In experiments on VN (Fm-3m), the formation enthalpy is -217.2 kJ/mol (298 K). With r2SCAN, we obtain for vanadium nitride (P6_3/mmc) a formation energy of -1.2 eV/atom.
Measurements on LaCrO3 (Pnma) find an ordered moment of 2.45 μB (for Cr, 4.2 K). With r2SCAN, we obtain for orthorhombic lanthanum chromite a largest atomic moment of 2.33 μB, a magnetisation of 0.00 T and a lead of parallel spins over the best other order of -80 meV per magnetic atom.
With r2SCAN, we obtain for Sr4GeSiB4O14 (P-4) a bulk modulus of 139 GPa.
With Boltzmann equation in the hybrid HSE06, with Al's mass set to 52, we obtain for AlGeO3 (P-31m) (temperature: 300, mass of: Al, mass: 52.0) a share of the lattice thermal conductivity that is tunnelling between modes at 300 K by the Boltzmann equation in HSE06, with one element's mass changed of 1.37 %, a share of the heat-carrying phonons' scattering that is by four-phonon collisions at 300 K by the Boltzmann equation in HSE06, with one element's mass changed of 1.8 %, a free path beyond which half of the heat is carried at 300 K by the Boltzmann equation in HSE06, with one element's mass changed of 227.3 nm, a lattice thermal conductivity along a at 300 K by the Boltzmann equation in HSE06, with one element's mass changed of 46.27 W/(m K), a lattice thermal conductivity along b at 300 K by the Boltzmann equation in HSE06, with one element's mass changed of 46.27 W/(m K) and a lattice thermal conductivity along c at 300 K by the Boltzmann equation in HSE06, with one element's mass changed of 29.21 W/(m K).